At the B3LYP-D4/C-PCM with 12 explicit outer waters level, [Ga(C10H13N2O8)(H2O)] in aqueous solution (octahedral, singlet, ligand bound by 2 amine N and 3 carboxyl O, protonated at carboxyl O; ligand, in any protonation state: ethylenediaminetetraacetate) shows a mean Ga–O_carboxyl distance of 1.976 Å, a Ga–N(ligand amine) distance (mean) of 2.160 Å, an average Ga–O_w bond distance of 1.948 Å, a no. of H-bonds donated to outer H₂O of 2 and a number of hydrogen bonds donated to the solute by outer-shell water molecules of 7.